KLiBaSrH6 (No. 216), (110) surface by r²SCAN (remark: perhaps lowered by a distortion) => surface energy σ 0.25 J/m²
Zr3Al (No. 223), (310) surface by r²SCAN => surface energy σ 1.78 J/m²
ScNiAl (No. 63), (010) surface, non-spin-polarized by r²SCAN => surface energy σ 1.60 J/m²
Ag2CdGeS4 (No. 82), (101) surface by r2SCAN+rVV10 => surface energy σ 0.51 J/m²
ScFeSi (No. 62), (101) surface by r²SCAN => surface energy σ 1.71 J/m²
Cu16Cd8RuSi7Te8S24 (No. 8), (111) surface by r²SCAN (remark: may be polar) => surface energy σ 0.44 J/m²
NaCaBiMoO6 (No. 4), (001) surface by r²SCAN => surface energy σ 0.42 J/m²
LuHf2Pt3Sn2Bi (No. 119), (103) surface by r²SCAN (remark: may be polar) => surface energy σ 1.57 J/m²
BeAl2C2 (I-42d), (110) surface by GGA-PBEsol => surface energy σ 2.12 J/m²
TaNi2Ru (P4/mmm), (111) surface, no spin by GGA-PBEsol => surface energy σ 2.69 J/m²
NaPtGa2 (P-3m1), (0001) surface by r2SCAN+rVV10 => surface energy σ 0.28 J/m²
RuTa4N3 (No. 187), (10-12) surface by r²SCAN => surface energy σ 2.86 J/m²